First-principles data

1. monoclinic AgGeSiP₃ (space group No. 8), Fe_Ge defect, 25% Fe-doped: r²SCAN average DOS within approximately ±0.4 eV of the Fermi level 0.190 states/eV per atom, electron spin polarization in an energy window around E_F -16.05 %
2. orthorhombic AuVTi₂ (space group No. 40): N12 average DOS within approximately ±0.4 eV of the Fermi level 1.082 states/eV per atom
3. cubic Co₂₁B₆Ge₂ (space group No. 225), Pt_Co defect (next to 12 Co), site fraction 1/21: r²SCAN average DOS within approximately ±0.4 eV of the Fermi level 0.854 states/eV per atom, electron spin polarization in an energy window around E_F -48.01 %, M_tot per cell 22.71 Bohr magnetons, highest spin moment of any atom 1.500 Bohr magnetons
4. hexagonal Zn₄Mg₆Sr (space group No. 187), Mgᵢ⁰ defect, periodic cell with 33 atoms: HISS average DOS within approximately ±0.4 eV of the Fermi level 0.304 states/eV per atom